[r2SCAN] Cs2Pa3OsO12 (R-3m): transport spin polarisation = 100 %
[r2SCAN+rVV10] K3Ce3PuS8 (R-3m): transport spin polarisation = 100 %
[r2SCAN+rVV10] PuICl (P3m1): transport spin polarisation = 100 %
[r2SCAN+rVV10] CsInNpSe3 (P21/m): transport spin polarisation = 34 %
[r2SCAN+rVV10] KEuAg2Te4 (P4mm): transport spin polarisation = -48 %
[r2SCAN+U] Ba3Ti2O6 (I4/mmm): transport spin polarisation = 42 %
[r2SCAN+U+rVV10] Cs2RbCr2Cl7 (I4/mmm): transport spin polarisation = 100 %
[r2SCAN] Sr2MnPaS6 (P21/c): transport spin polarisation = 100 %
[r2SCAN+U+rVV10] KTl3Mn2Cl9 (P-3m1): transport spin polarisation = 100 %
[r2SCAN+rVV10] K3YbAt6 (C2): transport spin polarisation = 47 %
[r2SCAN] Ag2ScF6 (Pnnm): transport spin polarisation = -100 %
[r2SCAN+U+rVV10] Cs2NaNiBr6 (P-3m1): transport spin polarisation = 100 %
[r2SCAN+U] Cu2V6O15 (P-1): transport spin polarisation = 100 %
[r2SCAN] V7S8 (P-1): transport spin polarisation = 50 %
[r2SCAN] layered perovskite Sr2IrO4: transport spin polarisation = -99 %
[r2SCAN] Eu2RhH7 (C2/c): transport spin polarisation = 100 %